Calculated properties

Q: What does DFT (PBEsol) give for a Sn2HgBi2(001) slab [P-1] (17.2-Å-thick slab)?
A: The density of states N(E) averaged over approximately EF ± 0.2 eV is 0.480 states/eV per atom.

Task: estimate the r2SCAN meta-GGA result for V2SeS [Pmc21].
Answer: density of states N(E) averaged over approximately EF ± 0.4 eV 0.783 states/eV per atom and mixing energy relative to VS and VSe in the Pnma structure 28.65 meV per atom